crystal, space group, method, result
Ga5NP3As, Cm, PBE+D3(BJ), density of states N(E) averaged over approximately EF ± 0.2 eV 0.009 states/eV per atom
hexagonal Fe₃Mn, "P6̄m2, hexagonal", PW91, density of states N(E) averaged over approximately EF ± 0.2 eV 1.172 states/eV per atom; average Fermi velocity 3.244 10⁵ m/s